crystal	symmetry	theory	remark	mixing enthalpy with respect to C2/m Ta<sub>2</sub>Au and C2/m Ta<sub>2</sub>Ag [meV per atom]
Ta4AgAu	P1	HSE12s	doubtful: it includes the strain energy of another functional's geometry	0.239
Ta<sub>8</sub>Ag<sub>3</sub>Au	P1	HSE	doubtful: it includes the strain energy of another functional's geometry	-0.368